First-principles data

Within r2SCAN+U, potassium vanadyl phosphate (KVO(PO4)) (P2_12_12_1, #19) is found to have an elastic modulus c44 of 25.4 GPa, an elastic modulus c55 of 23.1 GPa and an elastic modulus c66 of 24.0 GPa. Within r²SCAN, Ag12 Al6 Mg1 (R-3, #148) is found to have an elastic modulus c11 of 160 GPa, an elastic modulus c12 of 83.3 GPa, an elastic modulus c13 of 69.9 GPa, an elastic modulus c33 of 172 GPa, an elastic modulus c44 of 28.5 GPa and an elastic modulus c14 of 2.8 GPa. Within r²SCAN, Cd1 Dy1 Ni4 (F-43m, #216) is found to have an elastic modulus c11 of 224 GPa, an elastic modulus c12 of 110 GPa and an elastic modulus c44 of 77.5 GPa. Within r2SCAN+U, Co1 Mn2 O24 P6 V3 (P1, #1) is found to have an elastic modulus c45 of -6.6 GPa, an elastic modulus c46 of 0.4 GPa and an elastic modulus c56 of 4.5 GPa. Y6BiSb3Te2 (C2/m) was studied in r2SCAN+rVV10, where its elastic modulus c46 equals -9.9 GPa. La2B3Br (P-6m2) was studied in r²SCAN, where its elastic modulus c11 equals 171 GPa, its elastic modulus c12 equals 36.5 GPa, its elastic modulus c13 equals 37.2 GPa, its elastic modulus c33 equals 112 GPa and its elastic modulus c44 equals 37.4 GPa. Ga2 Hf1 Ir1 (Cmcm, #63) was studied in r²SCAN, where its elastic modulus c11 equals 260 GPa, its elastic modulus c12 equals 119 GPa, its elastic modulus c13 equals 162 GPa, its elastic modulus c22 equals 319 GPa, its elastic modulus c23 equals 106 GPa and its elastic modulus c33 equals 188 GPa. Hf1 Sb3 Zr2 (Cmcm, #63) was studied in r²SCAN, where its elastic modulus c11 equals 121 GPa, its elastic modulus c12 equals 57.9 GPa, its elastic modulus c13 equals 86.7 GPa, its elastic modulus c22 equals 211 GPa, its elastic modulus c23 equals 37.7 GPa and its elastic modulus c33 equals 209 GPa. O3 Ta1 Zn1 (P-1, #2) was studied in r²SCAN, where its elastic modulus c44 equals 30.7 GPa, its elastic modulus c55 equals 24.1 GPa, its elastic modulus c66 equals 75.7 GPa, its elastic modulus c14 equals -1.4 GPa, its elastic modulus c15 equals -0.5 GPa and its elastic modulus c16 equals -21.9 GPa. Within r²SCAN, Ca1 F6 Rh1 (R-3, #148) is found to have an elastic modulus c11 of 29.2 GPa, an elastic modulus c12 of -0.9 GPa, an elastic modulus c13 of 16.7 GPa, an elastic modulus c33 of 49.5 GPa, an elastic modulus c44 of 28.8 GPa and an elastic modulus c14 of -13.9 GPa. Y2Cu(SO4)2(TeO3)2 (P-1) was studied in r²SCAN, where its elastic modulus c11 equals 129 GPa, its elastic modulus c12 equals 25.8 GPa, its elastic modulus c13 equals 41.5 GPa, its elastic modulus c22 equals 107 GPa, its elastic modulus c23 equals 41.0 GPa and its elastic modulus c33 equals 88.5 GPa. Sn3 Ta1 Ti12 (Pmmm, #47) was studied in r²SCAN, where its elastic modulus c11 equals 210 GPa, its elastic modulus c12 equals 65.7 GPa, its elastic modulus c13 equals 82.9 GPa, its elastic modulus c22 equals 212 GPa, its elastic modulus c23 equals 70.6 GPa and its elastic modulus c33 equals 183 GPa.